Calculated properties

[DD-PBE0 on HSE06 geometries] corundum (aluminum oxide), As at the Al position (As_Al), charge +1, spin 1/2, about C3 symmetry, nucleus: O with 4 Al at 1.86 to 1.98 Å, 4.17 Å from the atom with the most spin, mean of 3 alike (remark: this charge is never the stable one): Fermi contact hyperfine coupling a_iso of ¹⁷O = -4.39 MHz, electron–nuclear dipolar coupling constant T for ¹⁷O (A∥ = A_iso + 2T) = -1.05 MHz, nuclear quadrupole coupling constant of ¹⁷O = 2.25 MHz, N↑ − N↓ in the atom's Voronoi cell = 0.006 electrons
[PBEsol on HSE06 geometries] C-type yttria, O self-interstitial (Oᵢ), charge +1, spin 1/2, about C1 symmetry, nucleus: O with 1 O at 1.32 Å and 3 Y at 2.29 to 2.97 Å, part of the defect and with the most spin: Fermi contact hyperfine coupling a_iso of ¹⁷O = -18.7 MHz, electron–nuclear dipolar coupling constant T for ¹⁷O (A∥ = A_iso + 2T) = -74.8 MHz, nuclear quadrupole coupling constant of ¹⁷O = 13.0 MHz, N↑ − N↓ in the atom's Voronoi cell = 0.432 electrons
[DD-PBE0 on HSE06 geometries] monoclinic ZrO2 [P21/c], N on O's site next to interstitial H, charge +1, spin 1/2, on the O site with 3 Zr at a mean 2.09 Å, about C1 symmetry, nucleus: O with 3 Zr at 2.05 to 2.20 Å, 2.64 Å from the atom with the most spin (remark: this charge is never the stable one): Fermi contact hyperfine coupling a_iso of ¹⁷O = -17.5 MHz, electron–nuclear dipolar coupling constant T for ¹⁷O (A∥ = A_iso + 2T) = -11.1 MHz, N↑ − N↓ in the atom's Voronoi cell = 0.066 electrons
[PBEsol on HSE06 geometries] m-hafnia, Sn at the Hf position (Sn_Hf), charge -1, spin 1/2, about C1 symmetry, nucleus: O with 3 Hf at 2.11 to 2.18 Å, 2.51 Å from the atom with the most spin (remark: this charge is never the stable one): Fermi contact hyperfine coupling a_iso of ¹⁷O = -28.4 MHz, electron–nuclear dipolar coupling constant T for ¹⁷O (A∥ = A_iso + 2T) = -6.02 MHz, nuclear quadrupole coupling constant of ¹⁷O = 0.85 MHz, N↑ − N↓ in the atom's Voronoi cell = 0.050 electrons
[DD-PBE0 on HSE06 geometries] α-quartz silica, B–C defect pair (B_Si–C_O), charge -1, spin 1, about C1 symmetry, nucleus: O with 2 Si at 1.60 to 1.63 Å, 2.78 Å from the atom with the most spin: Fermi contact hyperfine coupling a_iso of ¹⁷O = -13.7 MHz, electron–nuclear dipolar coupling constant T for ¹⁷O (A∥ = A_iso + 2T) = -1.78 MHz, nuclear quadrupole coupling constant of ¹⁷O = -5.40 MHz, N↑ − N↓ in the atom's Voronoi cell = 0.029 electrons
[HSE06] anatase (titanium dioxide), Cu at the Ti position (Cu_Ti), charge +1, spin 2, about Cs symmetry, nucleus: O with 1 Cu at 2.04 Å and 2 Ti at 2.08 to 2.15 Å, 2.04 Å from the atom with the most spin (remark: a lower, rearranged state exists): Fermi contact hyperfine coupling a_iso of ¹⁷O = -21.1 MHz, electron–nuclear dipolar coupling constant T for ¹⁷O (A∥ = A_iso + 2T) = -30.2 MHz, nuclear quadrupole coupling constant of ¹⁷O = -13.1 MHz, quadrupolar asymmetry parameter ηQ = 0.11, N↑ − N↓ in the atom's Voronoi cell = 0.993 electrons, s contribution to the site's PAW-sphere spin magnetisation = 0.017 electrons
[r2SCAN on HSE06 geometries] IGZO [P2/m], vacancy–vacancy defect pair (v_O–v_Zn), Ga and Zn ordered in rows, charge +1, spin 1/2, on the O site with 2 Ga and 2 Zn at a mean 1.99 Å, about C1 symmetry, nucleus: O with 3 In at 2.21 to 2.22 Å, with the most spin (remark: in a test radical the isotropic part was over 25% off the all-electron value): Fermi contact hyperfine coupling a_iso of ¹⁷O = -82.0 MHz, electron–nuclear dipolar coupling constant T for ¹⁷O (A∥ = A_iso + 2T) = -92.7 MHz
[DD-PBE0 on HSE06 geometries] hafnium silicate [I4₁/amd], Ge at the Hf position (Ge_Hf), charge -1, spin 1/2, about C2v symmetry, nucleus: O with 1 Si at 1.60 Å and 1 Hf at 2.01 Å, 2.64 Å from the atom with the most spin, mean of 2 alike (remark: this charge is never the stable one): Fermi contact hyperfine coupling a_iso of ¹⁷O = -10.3 MHz, electron–nuclear dipolar coupling constant T for ¹⁷O (A∥ = A_iso + 2T) = -4.22 MHz, nuclear quadrupole coupling constant of ¹⁷O = -3.46 MHz, N↑ − N↓ in the atom's Voronoi cell = 0.029 electrons
[DD-PBE0 on HSE06 geometries] rocksalt magnesium oxide, C at the O position (C_O), charge +1, spin 3/2, about Oh symmetry, nucleus: O with 6 Mg at 2.10 to 2.13 Å, 2.96 Å from the atom with the most spin, mean of 12 alike: Fermi contact hyperfine coupling a_iso of ¹⁷O = -4.06 MHz, electron–nuclear dipolar coupling constant T for ¹⁷O (A∥ = A_iso + 2T) = -2.44 MHz, nuclear quadrupole coupling constant of ¹⁷O = 0.50 MHz, N↑ − N↓ in the atom's Voronoi cell = 0.038 electrons
[r2SCAN on HSE06 geometries] ordered Hf₀.₅Zr₀.₅O₂ [Pc], H–O defect pair (Hᵢ–Oᵢ), polar orthorhombic phase, Hf and Zr in alternate (001) planes, charge 0, spin 1/2, about C1 symmetry, nucleus: O with 2 O at 2.05 to 2.30 Å, 2 Hf at 2.08 to 2.13 Å and 1 Zr at 2.23 Å, part of the defect and with the most spin (remark: this charge is never the stable one; in a test radical the isotropic part was over 25% off the all-electron value): Fermi contact hyperfine coupling a_iso of ¹⁷O = -83.5 MHz, electron–nuclear dipolar coupling constant T for ¹⁷O (A∥ = A_iso + 2T) = -87.7 MHz
[PBEsol on HSE06 geometries] zincite (zinc oxide), N–H defect pair (N_O–Hᵢ), charge +1, spin 1/2, about Cs symmetry, nucleus: O with 4 Zn at 1.89 to 2.00 Å, 3.21 Å from the atom with the most spin: Fermi contact hyperfine coupling a_iso of ¹⁷O = -3.07 MHz, electron–nuclear dipolar coupling constant T for ¹⁷O (A∥ = A_iso + 2T) = -8.06 MHz, nuclear quadrupole coupling constant of ¹⁷O = -0.48 MHz, N↑ − N↓ in the atom's Voronoi cell = 0.048 electrons
[PBEsol on HSE06 geometries] sinoite (disilicon dinitride oxide), N–H defect pair (N_O–Hᵢ), charge -1, spin 1/2, about Cs symmetry, nucleus: O with 2 Si at 1.62 Å, 3.44 Å from the atom with the most spin (remark: this charge is never the stable one): Fermi contact hyperfine coupling a_iso of ¹⁷O = -30.0 MHz, electron–nuclear dipolar coupling constant T for ¹⁷O (A∥ = A_iso + 2T) = -3.50 MHz, nuclear quadrupole coupling constant of ¹⁷O = -5.01 MHz, N↑ − N↓ in the atom's Voronoi cell = 0.064 electrons